Calculated properties

At the MACE-MPA-0+D3(BJ) (machine-learned potential) level, Sr3HfSnO7 (I4mm, no. 107) shows an atomic volume of 15 Å3/atom.